Compound & Symmetry & Case & Theory & Remark & Average electron effective mass [mₑ] \\
\hline
Ba$_2$ScTaO$_6$ & P4/mmm, no. 123 & - & r²SCAN & doubtful & 0.47 \\
Pb$_3$HfSn$_2$O$_9$ & P4/mmm, no. 123 & - & mBJ & - & 0.42 \\
Ga$_3$Al$_3$As$_5$Sb & Cm, no. 8 & biaxially strained by +2% in the (001) plane & RPBE & - & 0.07 \\
Pb$_2$TiSnO$_6$ & Pmm2, no. 25 & biaxially strained by +1.5% in the (010) plane & GGA-PBE & - & 0.66 \\
ordered Hf$_{0.75}$Zr$_{0.25}$Se$_2$ & C2/m, no. 12 & - & GGA-PBE & doubtful & 0.43 \\
Rb2LiLuCl6 & R-3m & on the lattice of Cs2LiLuCl6 & r²SCAN+rVV10 & - & 0.49 \\
Bi$_2$Te$_2$S & - & ultrathin sheet & GGA-PBE & - & 0.10 \\
LuGa2AlS6 & R3 & - & GGA-PBE & - & 0.39 \\
ScAlO$_3$ & I4/mcm, no. 140 & - & GGA-PBEsol & - & 1.18 \\
Ag2AlGaS4 & I-4 & - & MS2 & - & 0.21 \\
MgGaAlO4 & Imma & +1.5% biaxial strain in the (001) plane & AM05 & - & 0.32 \\
Sn2Si3C5 & P3m1 & - & LAK & - & 0.41 \\